Calculated properties

Calculations on an O atom (bonded to 4 In at 2.09 to 2.34 Å) in amorphous In-Zn-O with In:Zn = 5:1 (undefected host, quenched structure no. 3) with LAK on r²SCAN geometries (remark: such values missed their lab check; a learned potential made the glass) yield a ¹⁷O quadrupole coupling constant (C_Q) of 2.51 MHz.
With RPBE, we obtain for iron at the Σ5 (210)[001] symmetric tilt grain boundary in bcc molybdenum (one solute per 0.89 nm² of boundary area) (remark: only its sign in r2SCAN was checked against measurements) a free-surface minus interface segregation energy per solute atom (Rice-Wang, negative = embrittling), with the solute at its as-cleaved surface site of 0.05 eV.
Calculations on a C atom (bonded to 3 H and Pt, and to W of the surface) of intact adsorbed Pt(MeCp)Me3 on bare W(110) (coverage 0.88 per nm²) with PBEsol ΔSCF on r²SCAN+rVV10 geometries (remark: not checked against measurements; partly dissociated, with a bond stretched by over 18%; at best metastable, as a reacted form is lower) yield a C 1s binding energy plus the adsorbate-free surface's work function, minus the 1s binding energy of C bonded to 3 H and Pt in gas-phase Pt(MeCp)Me3 of -0.79 eV.
Calculations on randomly placed Nb atoms on Al sites in RuAl [Pm-3m] (2.8 per 100 lattice sites, or 6% of the Al sites, atoms at rest, averaged over directions) with LDA + Kubo-Greenwood on PBEsol geometries yield a residual (zero-temperature) resistivity of 12.9 μΩ cm and a concentration-normalised residual resistivity of the defects of 4.6 μΩ cm per % of sites.
With r²SCAN+rVV10, we obtain for In on Se's site in free-standing monolayer 1T-PtSe2 (remark: depends on the cell's size; not checked against measurements) a neutral formation energy referenced to solid In and solid Se of 1.62 eV.
With harmonic transition-state theory on r²SCAN+rVV10//rev-vdW-DF2, we obtain for the reaction CH3CH* → CH3C* + H* on Si/Ti-terminated C54-TiSi2(131) (axes a < b < c) (remark: the same calculation in rev-vdW-DF2 missed its lab check on barriers) a 200 °C forward rate constant, log10(k/s⁻¹) of 4.9, a 300 °C forward rate constant, log10(k/s⁻¹) of 6.4, a 400 °C forward rate constant, log10(k/s⁻¹) of 7.4 and a log10 of the backward rate constant in site⁻¹ s⁻¹ at 300 °C and unit coverages of 8.5.
With r²SCAN ΔSCF, we obtain for the complex formed by Si on the Al site and Ge on the Al site in wurtzite AlN [P6_3mc, hexagonal] (charge 0, atom: N with 3 Al at 1.87 to 1.88 Å and 1 Ge at 2.02 Å, 2.0 Å from the defect) (remark: such values missed their lab check) a N 1s core-level binding energy shift from the defect-free crystal of -0.15 eV, a N 1s BE shift due to initial-state effects, relative to the perfect lattice of 0.23 eV and a final-state contribution to the N 1s core-level shift relative to the perfect crystal of -0.38 eV.
Calculations on N on O's site next to Si on Al's site in rhombohedral LaAlO3 [R-3c] (in its lowest form at each charge) with HSE06 hybrid DFT (remark: rough, as the host's stress is far from linear; not checked against measurements) yield a ΔE^f (q = 0, hydrostatic, ΔV/V_0 = -1.5%) of -56 meV, a ΔE^f (q = 0, hydrostatic, ΔV/V_0 = +1.5%) of 55 meV, a formation enthalpy change of the defect in charge state 0 with +2% equibiaxial strain in the (001) plane of 138 meV, a formation energy at -1% strain under [100] uniaxial stress relative to the unstrained crystal, charge state 0, energetically most favourable orientation of -48 meV and a formation energy at +1% strain under [100] uniaxial stress relative to the unstrained crystal, charge state 0, energetically most favourable orientation of 4 meV.
Calculations on an N atom (in C2H6N; bonded to 2 C, and to 2 Co of the surface) of the adsorbed product of the step Ti(NMe2)4 → Ti(NMe2)3* + NMe2* on clean (0001) surface of cobalt (coverage = 1.19/nm2) with r²SCAN on r²SCAN+rVV10 geometries (remark: the product may have lower forms) yield a Bader atomic charge q(N) in the electronic ground state of -1.17 e, a Bader charge on N in the core-hole state, including the charge of the hole of -1.16 e and a gain in QTAIM electron population of the adsorbate due to the core hole (exaggerates the charge transfer) of 0.67.
Calculations on a C atom (in C4H12HfN2; bonded to 3 H and N; C-N 1.46 Å; one of 3 alike) of the adsorbed product of the step Hf(NMe2)3* → Hf(NMe2)2* + NMe2* (earlier: Hf(NMe2)4 dissociates at its bond to NMe2) on bare TiN(100) (coverage 0.86 per nm²) with r²SCAN on r²SCAN+rVV10 geometries (remark: the program warned about the relaxation's electronic state; the product may have lower forms) yield a Bader atomic charge q(C) in the electronic ground state of 0.35 e, a Bader charge on C in the core-hole state, including the charge of the hole of -0.83 e, a gain in QTAIM electron population of the adsorbate due to the core hole (exaggerates the charge transfer) of 0.65 and a full span of initial-state C 1s XPS shifts within the set of like atoms (highest − lowest) of 0.14 eV.
With HISS, we obtain for a Si vacancy with N in place of C beside it near the interface of nitrided SiO2 on the polar faces of 4H-SiC (3.2 Å into 4H-SiC from interface 1, Si face (0001) of 4H-SiC against nitrided SiO2) (remark: one site in one model; the same calculation in HSE06 missed its lab check) a defect level (-1/-2) above E_V of 4H-SiC of 2.58 eV and a defect level (-2/-3) above E_V of 4H-SiC of 3.19 eV.
Calculations on the etch step (*C)3Si• + Br2(g) → (*C)3SiBr + Br(g) (the dangling bond taking Br from Br2) on 4H-SiC(0001), with one H on each top Si atom (0.98 nm² cell) with HSE06-D3(BJ)//r²SCAN+rVV10 with a CCSD(T) cluster correction (remark: this method missed its lab check on barriers; no saddle was found; on the hexagonally stacked one of this polytype's two terraces; semilocal DFT tends to lower or remove radicals' barriers) yield an overall E_a (max. rise from any state to a later one, incl. desorption) of 0.16 eV.
With HSE06 ΔSCF on r²SCAN geometries, we obtain for an In atom (with a share of the trapped electrons; neighbours O at 2.16, 2.17 and 2.22 Å; nearest metal In at 3.04 Å; 2.89 Å from the defect) at interstitial H (charge -1; as a hydroxyl; nearest metals Ga at 2.4 Å, Zn at 2.5 Å, In at 2.6 Å, In at 2.8 Å and In at 2.9 Å) in a-In–Ga–Zn–O with cation ratio In:Ga:Zn = 3:1:1 (remark: not checked against measurements; a learned potential made the glass; it may ionize in a larger cell; metals trap two of the electrons, and in HSE06 such forms are almost never as stable as charge +1; includes a lasting rearrangement of the glass; without the cell's charged background, about 0.2 eV higher per unit of positive charge) a core-electron binding energy shift ΔCEBE of In 3d from the In mean in the defect-free film of -0.49 eV.
Calculations on the reaction cyclo[C(CH3)N(CH3)SiHN(CH3)]* → SiHN(C(CH3)(NCH3))(CH3)* on Ni/Si-terminated NiSi(010) (axes b < a < c) with harmonic transition-state theory on optB88-vdW//rev-vdW-DF2 (remark: the same calculation in rev-vdW-DF2 missed its lab check on barriers) yield a 200 °C forward rate constant, log10(k/s⁻¹) of 12.2, a 300 °C forward rate constant, log10(k/s⁻¹) of 12.4, a 400 °C forward rate constant, log10(k/s⁻¹) of 12.5 and a log10(k_−1/s⁻¹), reverse step, T = 300 °C of 11.2.
Calculations on the reaction Si-Si + HBr → Si-Br + H-Si of one molecule with one Si-Si bond in x = 1.75 composition of a-SiOₓ modeled by Si40O70 (at one 2.32 Å bond selected for low transition-state energy, attacked Si coordinated by 3 O and 1 Si, leaving Si by 3 O and 1 Si, its other bonds at 104°, 114° and 115° to the breaking bond) with r²SCAN+rVV10 (remark: the glass is a bond-switching model; other bonds change too) yield a zero-point vibrational energy (ZPVE) correction to the saddle-point energy relative to the free molecule and the gas-free glass of 0.02 eV and a ZPE correction to the reaction energy (from the gas-phase molecule and pristine glass) of 0.10 eV.
Calculations on niobium at the coincidence-lattice interface of copper (111) with the nitrogen-terminated (0001) face of WC-type TaN (most stable site, solute coverage 1 atom per 0.66 nm², 4:3 coincidence cell, 30° rotation, TaN strained -0.6% and -0.6%) with r2SCAN meta-GGA (remark: an idealized interface, with no sites tried inside the TaN; the two sides sheared, so it depends on the coverage) yield a nearest N neighbour distance from the Nb solute of 1.99 Å, a nearest Cu neighbour distance from the Nb solute of 2.58 Å, a QTAIM charge of the Nb solute of 1.79 e and a Voronoi atomic volume of segregated Nb of 11.2 Å3.